Simulation summary

Mo3TeSe5, 2D slab
functional: PBEsol
remark: doubtful: the cell and its end members may not have kept one structure
E_mix (reference: MoTe2 and MoSe2 sheets of the same type): 5.940 meV per atom